gas-phase dissociative electron attachment e⁻ + MoCpBr2 → MoCpBr + Br⁻ by r2SCAN-D4//ωB97X-D3(BJ) (remark: not checked against measurements) -> 0 K thermochemical threshold energy 0.19 eV
gas-phase ion-pair formation e⁻ + SnMeF2 → SnF2⁻ + CH3⁺ + e⁻ by B2GP-PLYP-D3(BJ)//ωB97X-D3(BJ) (remark: not checked against measurements) -> 0 K thermochemical threshold energy 9.40 eV
reaction MnO₂Cl(g) + e⁻ → MnO₂⁺(g) + Cl⁻(g) + e⁻ by PBE0-D3(BJ)//ωB97X-D3(BJ) (remark: not checked against measurements; the double hybrid and the other functionals disagree; a ground state's spin is unsure) -> 0 K thermochemical threshold energy 9.95 eV
gas-phase EI fragmentation SO₂ + e⁻ → [SO]⁺ + O + 2e⁻ by B2GP-PLYP-D3(BJ)//ωB97X-D3(BJ) (remark: not checked against measurements) -> 0 K thermochemical threshold energy 15.69 eV
dissociative attachment process e + Y(SiH₃)Cl₂ → Cl⁻ + Y(SiH₃)Cl in the gas phase by PBE0-D3(BJ)//ωB97X-D3(BJ) (remark: not checked against measurements) -> 0 K thermochemical threshold energy 1.77 eV
electron ionization of gaseous Mo(C₂H₄)(CO)₂ with neutral loss of Mo(CO)₂ to leave C₂H₄⁺ and 2 free electrons by ωB97M-V//ωB97X-D3(BJ) (remark: not checked against measurements; a ground state's spin is unsure) -> 0 K thermochemical threshold energy 12.10 eV
gas-phase dissociative electron attachment e⁻ + 4-FC6H4NH2 → C6H5FN (SMILES [NH]c1ccc(F)cc1) + H⁻, parent molecule: 4-fluoroaniline by ωB97M-V//ωB97X-D3(BJ) (remark: not checked against measurements) -> 0 K thermochemical threshold energy 3.07 eV
the gas-phase dissociative ionization e⁻ + Hf(NH2)(NMe2)2 → Hf(NMe2)2⁺ + NH2 + 2 e⁻ by ωB97M-V//ωB97X-D3(BJ) (remark: not checked against measurements) -> 0 K thermochemical threshold energy 10.08 eV